Calculated properties

[r2SCAN+rVV10] 1H-MoS2 monolayer, free-standing, with two side-by-side S vacancies in the upper S plane and one Re atom (remark: this method missed its lab check): energy change on moving one Re atom from the bulk to the transition state for crossing the sheet = 6.20 eV, transition-state energy for passing through the sheet, relative to an adatom on the pristine sheet = -0.07 eV
[r2SCAN+rVV10] one Re atom on freestanding graphene with a single C vacancy surrounded by 3 substitutional N atoms in place of its rim atoms (remark: this method missed its lab check): energy change on moving one Re atom from the bulk to the transition state for crossing the sheet = 5.88 eV, transition-state energy for passing through the sheet, relative to an adatom on the pristine sheet = -1.91 eV
[r2SCAN+rVV10] one Re atom on substrate-free monolayer 1H-WSe2 with one vacant W site (remark: this method missed its lab check): relative energy of the deepest site (zero: Re atom in its bulk) = -3.99 eV, relative energy of the deepest site (zero: adatom on pristine sheet) = -11.12 eV
[r2SCAN+rVV10] one Re atom on free-standing pristine monolayer GaS (remark: this method missed its lab check): relative energy of the deepest site (zero: Re atom in its bulk) = 3.76 eV
[r2SCAN+rVV10] one Re atom on a perfect InSe monolayer without a substrate (remark: this method missed its lab check): relative energy of the deepest site (zero: Re atom in its bulk) = 4.23 eV
[r2SCAN+rVV10] one Re atom on a free-standing pristine PtSe2 monolayer with the octahedral 1T structure (remark: this method missed its lab check): relative energy of the deepest site (zero: Re atom in its bulk) = 3.40 eV